Calculated properties

| Crystal | Space group | Theory | Hill shear modulus [GPa] | Modulus of elasticity (Hill average) [GPa] | Elastic constant C$_{11}$ [GPa] | Elastic constant C$_{12}$ [GPa] | Elastic constant C$_{13}$ [GPa] | Elastic constant C$_{33}$ [GPa] |
|---|---|---|---|---|---|---|---|---|
| Al2 La1 O6 Sc1 | P$\bar{3}$m1 | MACE-MPA-0 (machine-learned potential) | 63.40 | 167.2 | 192.2 | 114.1 | 134.7 | 258.8 |